| formula | space group | theory | result |
|---|---|---|---|
| Fe3OF5 | C2/m | r2SCAN+U shifted to the HSE06 gap | static refractive index n(0) 1.73; electronic dielectric constant 3.01; index of refraction n for 589 nm light 1.81; static electronic birefringence 0.128; birefringence (λ = 589 nm) 0.178; direct absorption onset at α = 1 μm⁻¹ 2.29 eV |
| LiH6I | Immm | r2SCAN+rVV10 shifted to the HSE06 gap | static refractive index n(0) 1.57; electronic dielectric constant 2.47; index of refraction n for 589 nm light 1.60; static electronic birefringence 0.149; birefringence (λ = 589 nm) 0.160; ν_d 29 |
| BaMg3C4O12 | R32 | r2SCAN shifted to the HSE06 gap | static refractive index n(0) 1.64; electronic dielectric constant 2.69; index of refraction n for 589 nm light 1.65; static electronic birefringence 0.154; birefringence (λ = 589 nm) 0.161; ν_d 69 |
| PdCuK2F6 | I4/mmm | r2SCAN shifted to the HSE06 gap | static refractive index n(0) 1.77; electronic dielectric constant 3.14; index of refraction n for 589 nm light 1.86; static electronic birefringence 0.057; birefringence (λ = 589 nm) 0.075; ν_d 11 |